Computed values

Q: What does r²SCAN+rVV10 with HSE06 band edges give for Fd-3m LiGa(110) on a Fm-3m LiI(100) substrate (remark: this method failed a lab check: a barrier's change between two metals on one substrate)?
A: The electron barrier height is 2.04 eV and the hole barrier height is 2.93 eV.